First-principles data

monoclinic Y4SiAsS2 (P2/m); DFT-PBEsol (remark: doubtful); density of states within about 0.4 eV of the Fermi energy 0.243 states/eV per atom
rhombohedral RhIr (R-3m); HISS; density of states within about 0.4 eV of the Fermi energy 0.714 states/eV per atom